| Compound | Symmetry | Functional | Remark | Electronic contribution to the dielectric constant | Refractive index (RI) | Birefringence | Below-gap reflectance | High-frequency polarizability α∞ [Å³ per formula unit] | Wavenumber of the highest-lying longitudinal polar phonon [cm^-1] |
|---|---|---|---|---|---|---|---|---|---|
| CuV₄O₁₁ | #8 | r²SCAN and HSE06 | has imaginary modes | 5.34 | 2.31 | 0.297 | 0.157 | 25.9 | 1044 |